* BiSbSe4 (space group P-1, No. 2): DFT (LDA) (remark: doubtful: it includes the strain energy of another functional's geometry) energy of mixing from SbSe2 and BiSe2 in the C2/m structure 0.518 meV/atom